orthorhombic ZrCuCsTeS$_2$ (Cmcm, orthorhombic) by HSE06 -> calculated minimum vertical gap between the valence and conduction bands 0.39 eV, bandgap calculated with spin–orbit coupling (SOC) 0.34 eV, calculated spin-orbit-corrected direct band-gap energy 0.34 eV
trigonal W$_3$Te$_2$S$_4$ (P3m1, trigonal) by HSE06 -> calculated minimum vertical gap between the valence and conduction bands 0.50 eV, bandgap calculated with spin–orbit coupling (SOC) 0.17 eV, calculated spin-orbit-corrected direct band-gap energy 0.24 eV
monoclinic HoNaCl$_4$ (P2/c, monoclinic) by r²SCAN+rVV10 (remark: 4f levels left out) -> calculated minimum vertical gap between the valence and conduction bands 5.40 eV
iron orthovanadate-IV by HSE06 -> calculated minimum vertical gap between the valence and conduction bands 3.01 eV; vs experiment: FeVO4 (phase I, P-1): band gap 2.1 eV
tetragonal Y$_2$SrF$_8$ (P4/mmm, tetragonal) by r²SCAN -> calculated minimum vertical gap between the valence and conduction bands 7.54 eV
RaNp(PO4)2 (C2/c) by r²SCAN -> calculated minimum vertical gap between the valence and conduction bands 1.68 eV, bandgap calculated with spin–orbit coupling (SOC) 1.54 eV
monoclinic EuLa$_2$B$_{10}$O$_{19}$ (C2, monoclinic) by HSE06 -> calculated minimum vertical gap between the valence and conduction bands 2.97 eV
Cs2DyTmSe4 (P2/m) by HSE06 (remark: 4f levels left out) -> calculated minimum vertical gap between the valence and conduction bands 2.56 eV